Q: What does r2SCAN give for SnIn2SrO6 (space group #148)?
A: The optical permittivity ε_opt is 3.42, the ε_0 − ε_∞ is 5.64, the RI is 1.85, the optical anisotropy Δn is 0.218, the sub-bandgap reflectance is 0.089 and the electronic polarisability is 16.6 Å³ per formula unit.

Task: estimate the HSE06 result for BiInO3 (space group Pnma).
Answer: optical permittivity ε_opt 5.39, RI 2.32, optical anisotropy Δn 0.051, sub-bandgap reflectance 0.158 and electronic polarisability 9.74 Å³ per formula unit